r2SCAN predicts that a (311)-oriented surface of L12 TiPd₃ [Pm-3m] (7.0-Å-thick slab) has a calculated E_gap of 0.00 eV.

HSE06 predicts that a (110)-oriented surface of monoclinic Co₇Ga₃ [C2/m] (7.6-Å-thick slab) has a calculated E_gap of 0.00 eV.

HSE06 predicts that hexagonal Zr₃Pt₂PdZn₃ [P-62m] has a calculated E_gap of 0.00 eV.

HSE06 gives a (11-20)-oriented surface of trigonal Hf₃NbAl₂ [P-3m1] (9.5-Å-thick slab) a calculated E_gap of 0.00 eV.

HSE06 gives orthorhombic SrPtGa₂Si [Fmm2] a calculated E_gap of 0.00 eV.

r2SCAN predicts that a (001)-oriented surface of monoclinic RuPS [P2₁/c] (10.8-Å-thick slab) has a calculated E_gap of 0.42 eV.

HSE06 predicts that CoCu2Al4 [C2/m] has a calculated E_gap of 0.00 eV.

PBEsol predicts that monoclinic Zr₄Pt₄SiGe₃ [Pm] has a calculated E_gap of 0.00 eV.